Computed values

## tetragonal tetratantalum hafnium pentacarbide (I4/m, no. 87), ion: Cu, by: interstitial
the learned potential PET-MAD (on structures that it relaxed and DFT didn't) results
Cu interstitial migration energy Em (machine learning interatomic potential): 1.93 eV
MLIP copper interstitial migration energy for three-dimensional diffusion: 2.48 eV

## TiOsP (Pnma), ion: Cu, by: interstitial
the learned potential PET-MAD (on structures that it relaxed and DFT didn't) results
Cu interstitial migration energy Em (machine learning interatomic potential): 1.08 eV
MLIP copper interstitial migration energy for three-dimensional diffusion: 2.10 eV